Simulation summary

PET-OMAD-S (machine-learned potential) gives Li$_{4}$CaSb$_{2}$ (No. 166) an elastic constant C44 of 19.16 GPa, a Poisson's ratio (Hill average) of 0.182, a longitudinal speed of sound in a polycrystal of 4.353 km/s, a transverse speed of sound in a polycrystal of 2.714 km/s and an elastic Debye temperature of 321.8 K. DFT-LDA gives MgYPt$_{2}$ (No. 225) an elastic constant C44 of 37.08 GPa, a Poisson's ratio (Hill average) of 0.420, a longitudinal speed of sound in a polycrystal of 3.712 km/s, a transverse speed of sound in a polycrystal of 1.381 km/s and an elastic Debye temperature of 178.5 K. MACE-MPA-0+D3(BJ) (machine-learned potential) predicts that BeCdGeS₄ (I-4) has an elastic constant C44 of 38.51 GPa, a highest zone-centre vibration of the computed cell of 542.5 cm⁻¹, a Poisson's ratio (Hill average) of 0.293, a longitudinal speed of sound in a polycrystal of 4.753 km/s, a transverse speed of sound in a polycrystal of 2.573 km/s and an elastic Debye temperature of 313.2 K. MACE-MPA-0 (machine-learned potential) predicts that Ti$_{4}$IrRh (No. 123) has an elastic constant C44 of 92.07 GPa, a Poisson's ratio (Hill average) of 0.330, a longitudinal speed of sound in a polycrystal of 5.959 km/s, a transverse speed of sound in a polycrystal of 2.999 km/s and an elastic Debye temperature of 403.0 K. MACE-MPA-0 (machine-learned potential) gives RbCd$_{4}$P$_{2}$As (No. 166) an elastic constant C44 of 14.16 GPa, a Poisson's ratio (Hill average) of 0.306, a longitudinal speed of sound in a polycrystal of 3.353 km/s, a transverse speed of sound in a polycrystal of 1.773 km/s and an elastic Debye temperature of 197.4 K. PET-OMat-S (machine-learned potential) gives NbV$_{5}$Sn$_{2}$ (No. 115) an elastic constant C44 of 24.38 GPa, a Poisson's ratio (Hill average) of 0.374, a longitudinal speed of sound in a polycrystal of 5.057 km/s, a transverse speed of sound in a polycrystal of 2.268 km/s and an elastic Debye temperature of 302.4 K. PET-MAD-S 1.6 (machine-learned potential) gives Nb$_{3}$WMo$_{4}$ (No. 123) an elastic constant C44 of 60.08 GPa, a Poisson's ratio (Hill average) of 0.304, a longitudinal speed of sound in a polycrystal of 5.018 km/s, a transverse speed of sound in a polycrystal of 2.662 km/s and an elastic Debye temperature of 347.4 K. PET-OMat-S (machine-learned potential) gives TiW$_{2}$Ir (No. 131) an elastic constant C44 of 91.44 GPa, a Poisson's ratio (Hill average) of 0.305, a longitudinal speed of sound in a polycrystal of 5.083 km/s, a transverse speed of sound in a polycrystal of 2.692 km/s and an elastic Debye temperature of 357.7 K. MACE-MPA-0 (machine-learned potential) gives Nb$_{7}$Pt (No. 139) an elastic constant C44 of 38.99 GPa, a Poisson's ratio (Hill average) of 0.392, a longitudinal speed of sound in a polycrystal of 5.355 km/s, a transverse speed of sound in a polycrystal of 2.256 km/s and an elastic Debye temperature of 291.1 K. DFT (PBEsol) predicts that Ga$_{7}$AlAs$_{7}$Bi (No. 160) has an elastic constant C44 of 31.02 GPa, a Poisson's ratio (Hill average) of 0.273, a longitudinal speed of sound in a polycrystal of 4.483 km/s, a transverse speed of sound in a polycrystal of 2.503 km/s and an elastic Debye temperature of 288.7 K. PET-OMat-S (machine-learned potential) predicts that TiV2CN2 (P3m1) has an elastic constant C44 of 140.8 GPa, a Poisson's ratio (Hill average) of 0.239, a longitudinal speed of sound in a polycrystal of 9.796 km/s, a transverse speed of sound in a polycrystal of 5.739 km/s and an elastic Debye temperature of 903.9 K. PET-OMat-S+D3(BJ) (machine-learned potential) predicts that Ca$_{2}$HgO$_{3}$ (No. 166) has an elastic constant C44 of 27.25 GPa and a Poisson's ratio (Hill average) of 0.292. PET-OMat-S (machine-learned potential) gives TaZr$_{3}$CN$_{3}$ (No. 99) an elastic constant C44 of 112.6 GPa, a Poisson's ratio (Hill average) of 0.262, a longitudinal speed of sound in a polycrystal of 7.037 km/s, a transverse speed of sound in a polycrystal of 3.995 km/s and an elastic Debye temperature of 577.9 K. DFT (PBEsol) predicts that LiCa4Ga3N6 (Im-3m) has an elastic constant C44 of 29.57 GPa, a Poisson's ratio (Hill average) of 0.282, a longitudinal speed of sound in a polycrystal of 5.731 km/s, a transverse speed of sound in a polycrystal of 3.157 km/s and an elastic Debye temperature of 419.0 K. PET-OMAD-S (machine-learned potential) predicts that Pt$_{3}$Pd$_{3}$GeSi$_{2}$ (No. 189) has an elastic constant C44 of 69.19 GPa, a Poisson's ratio (Hill average) of 0.397, a longitudinal speed of sound in a polycrystal of 4.415 km/s, a transverse speed of sound in a polycrystal of 1.824 km/s and an elastic Debye temperature of 251.7 K. PET-OMAD-S (machine-learned potential) predicts that RbBeP (No. 194) has an elastic constant C44 of 22.28 GPa, a Poisson's ratio (Hill average) of 0.174, a longitudinal speed of sound in a polycrystal of 5.279 km/s, a transverse speed of sound in a polycrystal of 3.317 km/s and an elastic Debye temperature of 389.7 K. PET-OMAD-S (machine-learned potential) gives RuZnGa$_{2}$ (No. 123) (remark: doubtful: it relaxed to a cell whose proportions differ from the given one's by over 8%) an elastic constant C44 of 78.12 GPa, a Poisson's ratio (Hill average) of 0.370, a longitudinal speed of sound in a polycrystal of 4.725 km/s, a transverse speed of sound in a polycrystal of 2.149 km/s and an elastic Debye temperature of 301.2 K. PET-OMAD-S (machine-learned potential) gives LaRh$_{2}$GeP (No. 107) an elastic constant C44 of 80.25 GPa, a Poisson's ratio (Hill average) of 0.276, a longitudinal speed of sound in a polycrystal of 5.034 km/s, a transverse speed of sound in a polycrystal of 2.802 km/s and an elastic Debye temperature of 359.9 K. PET-OMat-S (machine-learned potential) gives CuAgMnSnSe$_{4}$ (No. 82) an elastic constant C44 of 21.95 GPa, a Poisson's ratio (Hill average) of 0.357, a longitudinal speed of sound in a polycrystal of 3.647 km/s, a transverse speed of sound in a polycrystal of 1.719 km/s and an elastic Debye temperature of 195.0 K. MACE-MPA-0 (machine-learned potential) predicts that TiIrAl (No. 189) has an elastic constant C44 of 73.17 GPa, a Poisson's ratio (Hill average) of 0.318, a longitudinal speed of sound in a polycrystal of 5.150 km/s, a transverse speed of sound in a polycrystal of 2.659 km/s and an elastic Debye temperature of 357.0 K. EAM (force field) gives Au$_{3}$Pd$_{2}$ (No. 139) an elastic constant C44 of 54.29 GPa, a Poisson's ratio (Hill average) of 0.405, a longitudinal speed of sound in a polycrystal of 3.674 km/s, a transverse speed of sound in a polycrystal of 1.472 km/s and an elastic Debye temperature of 196.7 K. PET-OMAD-S (machine-learned potential) predicts that LiBa$_{2}$NTe (No. 123) has an elastic constant C44 of 32.35 GPa, a Poisson's ratio (Hill average) of 0.171, a longitudinal speed of sound in a polycrystal of 4.028 km/s, a transverse speed of sound in a polycrystal of 2.538 km/s and an elastic Debye temperature of 278.4 K. SevenNet-0 (machine-learned potential) gives ordered In$_{0.8}$Al$_{0.2}$Bi (No. 82) an elastic constant C44 of 12.52 GPa, a highest zone-centre vibration of the computed cell of 219.9 cm⁻¹, a Poisson's ratio (Hill average) of 0.354, a longitudinal speed of sound in a polycrystal of 2.645 km/s, a transverse speed of sound in a polycrystal of 1.258 km/s and an elastic Debye temperature of 124.0 K. MACE-MPA-0 (machine-learned potential) gives TiW$_{2}$Al$_{2}$ (No. 127) an elastic constant C44 of 155.8 GPa, a Poisson's ratio (Hill average) of 0.301, a longitudinal speed of sound in a polycrystal of 6.398 km/s, a transverse speed of sound in a polycrystal of 3.412 km/s and an elastic Debye temperature of 456.9 K.